{"compound": "N_O with added H near the a-HfO2/a-InGaZn4O7 interface", "system": "depth in a-InGaZn4O7 = 2.7 Å, relative to interface 1", "method": "r2SCAN", "remark": "one site in one model; a metastable level in HSE06; the glass itself may hold the carrier; the passivant doesn't stay bonded at the defect; the same calculation in HSE06 missed its lab check", "(+1/0) charge transition level above the VBM of amorphous InGaZn4O7 [eV]": 0.18}
{"compound": "oxygen interstitial near the heterointerface of an amorphous Al2O3 film on amorphous InGaZn4O7", "system": "depth of 5.4 Å in amorphous Al2O3 from interface 2, 1 O neighbor(s) in charge state +2, 4 Al neighbor(s) in charge state -2", "method": "TASK", "remark": "one site in one model; the glass itself may hold the carrier; the defect moves or rebonds away from this site; the same calculation in HSE06 missed its lab check", "(+2/0) charge transition level above the VBM of amorphous InGaZn4O7 [eV]": 0.06}